DFT results

substitutional Mo (Si site) at the (011) twin boundary of NiSi in the MnP structure, solute concentration per unit boundary area: 3.01 nm⁻² by DFT-r2SCAN (remark: the solute's site lies off the boundary plane; the solute changed the boundary's structure) -> shortest molybdenum-nickel distance 2.52 Å, shortest molybdenum-silicon distance 2.58 Å, Bader-analysis charge state of the molybdenum solute (negative = electrons gained) 0.66 e, increase in normal expansion over the pure, solute-free grain boundary 0.18 Å